Computed values

With HSE06, we obtain for the S_Se defect (site 2 of 3) in HgZn5Se3Te3 [P3m1] (1 out of 12) a substitution energy of 0.04 eV.
With HSE06, we obtain for the Au_Ta defect in cubic double perovskite Sr2AlTaO6 (1 out of 4) a substitution energy of 12.98 eV.
With r2SCAN, we obtain for Zr5AgSn3 [P63/mcm] a formation energy of -0.56 eV/atom.
Calculations on Mg8Si3GeO16 [Pm] with r2SCAN yield a volume of 10.4 Å³/atom.
With r2SCAN, we obtain for the neutral Cd_Mg defect in MgCd2ZnO4 (magnesium cadmium zinc oxide) [P2/m] (relative to the pure elements, supercell of 32 atoms) a formation energy of 3.57 eV.
Calculations on the (0001) surface of Au3Cu3Ga [P63/m] (11.2 Å film) with r2SCAN yield a mean distance to the nearest neighbour of 2.593 Å, a distance between the film's outermost nuclei of 9.255 Å and a shortest distance between two atoms of 2.557 Å.
With SevenNet-l3i5 (machine-learned potential), we obtain for the neutral Y_Sc defect in YScAl2N4 (yttrium scandium aluminum nitride) [C2/m] (relative to the pure elements, supercell of 32 atoms) a formation energy of 1.10 eV.
Calculations on a (101)-oriented surface of Co-Cu-Al compound Co2CuAl4 [I4/mmm] (t_film = 11.0 Å) with PBEsol yield a net magnetic moment of 0.18 μB/atom.
With PET-OMat-S (machine-learned potential), we obtain for the Sc-Pd-Au-Ga compound Sc4Pd2AuGa [R-3m] (remark: without LO-TO splitting) a highest zone-center phonon frequency of 221 cm-1.
Calculations on Heusler TiPd2Al [Fm-3m] with LDA yield a density of states within about 0.4 eV of the Fermi level of 0.783 states/eV per atom.
With optB88-vdW, we obtain for Mg4PtSi2 (magnesium platinum silicide) [R-3m] a calculated band gap of 0.00 eV.
With PBEsol, we obtain for a (110)-oriented surface of CaScHf2N4 (calcium scandium hafnium nitride) [Imma] (t_film = 4.6 Å) a density of states within about 0.2 eV of the Fermi level of 0.410 states/eV per atom.
Calculations on WSb2S [C2/m] with MACE-MPA-0 (machine-learned potential) (remark: without LO-TO splitting) yield a highest zone-center phonon frequency of 318 cm-1.
With r2SCAN, we obtain for a (001)-oriented surface of Au-Cu-In compound Au6Cu5In [P2/m] (t_film = 6.6 Å) a work function of 4.95 eV.
Calculations on Hg substituting for Li in Li2CrO2F [P-3m1] (1 in 8) with TASK (remark: not the ground state) yield a net spin moment of the cell of 13 μB and a largest spin moment on one atom of 3.169 μB.
Calculations on TaMn3Ni12 [P4/mmm] with PBEsol yield a bulk modulus of 212 GPa.